DFT results

When neutral V(Sn) (site 3 of 3) in SiSn [Imm2, #44] (Si-rich limit, 30-atom supercell) is calculated with vdW-DF-C09 (remark: doubtful: it includes the strain energy of another functional's geometry), the formation energy is 1.70 eV. We ran RPBE on neutral V(Rb) in RbNbO3 [P4mm, #99] (30-atom cell, chemical potentials of the pure elements) (remark: doubtful: it includes the strain energy of another functional's geometry) and found that its formation energy is 3.56 eV. We ran PBE on a neutral In vacancy (site 2 of 2) in In2GaAlS6 [R3] (30-atom cell, from the pure elements) (remark: doubtful: it includes the strain energy of another functional's geometry) and found that its formation energy is 4.41 eV. When a neutral Cu vacancy in Mo2CuAl5 [P4/mmm] (32-atom cell, from the pure elements) is calculated with PBEsol (remark: doubtful: it includes the strain energy of another functional's geometry), the formation energy is 1.66 eV. When neutral V(Se) (site 2 of 7) in Sn2Mo2SSe7 [P3m1, #156] (36-atom cell, chemical potentials of the pure elements) is calculated with rev-vdW-DF2, the formation energy is 2.56 eV. When a neutral B interstitial in Ta2NbN3 [Pmc21] (24-atom cell, from the pure elements) is calculated with WC (remark: doubtful: it includes the strain energy of another functional's geometry), the formation energy is 4.16 eV. When neutral V(Al) in NiAl2 [P-3m1, #164] (Ni-rich limit, 27-atom supercell) is calculated with r²SCAN, the formation energy is 1.26 eV. We ran TPSS on neutral Ca(In) in CaIn2 [P63/mmc, #194] (In-rich limit, 36-atom supercell) (remark: doubtful: it includes the strain energy of another functional's geometry) and found that its formation energy is 2.83 eV. When a neutral O vacancy (site 5 of 5) in YScSi2O7 [C2/m] (44-atom cell, from the pure elements) is calculated with PBEsol, the formation energy is 5.84 eV. We ran r²SCAN on a neutral Si vacancy (site 1 of 2) in TaTi3Si4 [Pmmm] (32-atom cell, from the pure elements) (remark: doubtful: it includes the strain energy of another functional's geometry) and found that its formation energy is 1.92 eV. When neutral V(Si) (site 1 of 7) in SnSi7 [Cm, #8] (Si-rich limit, 32-atom supercell) is calculated with PBE (remark: doubtful: it includes the strain energy of another functional's geometry), the formation energy is 2.59 eV. We ran PET-OMAD-S (machine-learned potential) on neutral Ga(i) in Hf2Ga [I4/mcm, #140] (Hf-rich limit, 24-atom supercell) and found that its formation energy is 3.62 eV. When neutral Br(i) in Sr3AsBr3 [Pm-3m, #221] (28-atom cell, chemical potentials of the pure elements) is calculated with r2SCAN+D4 (remark: doubtful: it includes the strain energy of another functional's geometry), the formation energy is -1.10 eV. When neutral V(Zr) in ZrNi2 [Fd-3m, #227] (Ni-rich limit, 24-atom supercell) is calculated with MACE-MPA-0 (machine-learned potential), the formation energy is -0.39 eV. When neutral V(Si) (site 8 of 8) in Si4C [Cm, #8] (Si-rich limit, 30-atom supercell) is calculated with r²SCAN (remark: doubtful: it includes the strain energy of another functional's geometry), the formation energy is 1.42 eV. When neutral O(i) in AgSbBr4 [P2/m, #10] (24-atom cell, chemical potentials of the pure elements) is calculated with PBE+D3(BJ), the formation energy is -0.33 eV. We ran r²SCAN on a neutral P interstitial in Al3PAs2 [Cm] (36-atom cell, from the pure elements) (remark: doubtful: it includes the strain energy of another functional's geometry) and found that its formation energy is 3.09 eV. We ran vdW-DF-C09 on neutral V(S) (next to 1 Zr) in perovskite BaZrS3 (40-atom cell, chemical potentials of the pure elements) (remark: doubtful: it includes the strain energy of another functional's geometry) and found that its formation energy is 3.97 eV. We ran LDA on neutral V(Fe) in NaFeAs [P4/nmm, #129] (24-atom cell, chemical potentials of the pure elements) and found that its formation energy is 0.73 eV. When neutral Cu(i) in ST12 Ge (24-atom cell, chemical potentials of the pure elements) is calculated with PBE, the formation energy is 0.75 eV. We ran MACE-MPA-0+D3(BJ) (machine-learned potential) on neutral Ge(Si) in SiGeO4 [Cmmm, #65] (24-atom cell, chemical potentials of the pure elements) and found that its formation energy is 3.09 eV. When neutral S(W) in NbWS2Se2 [P3m1, #156] (24-atom cell, chemical potentials of the pure elements) is calculated with vdW-DF-cx (remark: doubtful: it includes the strain energy of another functional's geometry), the formation energy is 5.13 eV. We ran PBE on neutral V(Nb) (next to 2 C and 4 N) in Nb4CN3 [Fmm2, #42] (24-atom cell, chemical potentials of the pure elements) (remark: doubtful: it includes the strain energy of another functional's geometry) and found that its formation energy is 3.65 eV. When neutral V(Te) (site 3 of 3) in Pb4SnSe2Te3 [Cm, #8] (30-atom cell, chemical potentials of the pure elements) is calculated with PET-OMAD-S (machine-learned potential), the formation energy is 1.88 eV. When neutral Fe(Ni) in Fe7Ni [Cmmm, #65] (Ni-rich limit, 32-atom supercell) is calculated with r²SCAN (remark: doubtful: it includes the strain energy of another functional's geometry), the formation energy is 0.36 eV. We ran PET-OMAD-S (machine-learned potential) on neutral Ge(Sn) (site 2 of 2) in SnGe2 [P3m1, #156] (Sn-rich limit, 24-atom supercell) and found that its formation energy is -0.10 eV. When a neutral O interstitial in Ge2InSbTe5 [P3m1] (36-atom cell, from the pure elements) is calculated with rVV10, the formation energy is -0.64 eV. When a neutral N interstitial in Zr6CN5 [P2/m] (24-atom cell, from the pure elements) is calculated with r²SCAN (remark: doubtful: it includes the strain energy of another functional's geometry), the formation energy is 2.92 eV. We ran PBEsol on neutral V(N) (next to 6 Sc) in Sc2InN3 [P-3m1, #164] (24-atom cell, chemical potentials of the pure elements) and found that its formation energy is 4.24 eV. When neutral V(P) (site 2 of 3) in Nb4AsP3 [Cm, #8] (24-atom cell, chemical potentials of the pure elements) is calculated with MACE-MPA-0 (machine-learned potential), the formation energy is 3.45 eV. We ran PET-OMAD-S (machine-learned potential) on neutral H(i) in HfTiC2 [R-3m, #166] (28-atom cell, chemical potentials of the pure elements) and found that its formation energy is 0.23 eV. We ran MACE-MPA-0 (machine-learned potential) on neutral Mo(Se) (next to 2 Mo and 1 W) in WMoSe4 [Pmma, #51] (24-atom cell, chemical potentials of the pure elements) (remark: doubtful: it includes the strain energy of another functional's geometry) and found that its formation energy is 4.29 eV.